r²SCAN with HSE06 band edges gives Y-site Zr in YAB (yttrium aluminum borate) a zero-phonon line for hole capture in charge state 0 of 4.74 eV, a reorganisation energy λ for hole capture by a centre of charge 0 of 1.06 eV, a mean energy of the phonons coupled to hole capture by a centre of charge 0 of 87 meV, a lower bound on the electron–phonon coupling strength (Huang–Rhys S) for hole capture at defect charge 0 of 12.3, a classical barrier ΔEb for non-radiative hole capture in the 0 charge state of 3.17 eV and a vertical emission energy for radiative hole capture by the 0 state of 3.68 eV.